DFT results

Within r2SCAN, Zn2AgMgLa4 in R-3m, No. 166 is found to have a g(EF) of 0.95 per eV per atom.
Within r2SCAN, Sc8ZnGa2 in C2/m is found to have a g(EF) of 0.66 per eV per atom.
Within r2SCAN+rVV10, BiCdSb in P1, No. 1 is found to have a g(EF) of 0.37 per eV per atom.
Within r2SCAN, AlNiCa in Pbcm, No. 57 is found to have a g(EF) of 0.43 per eV per atom.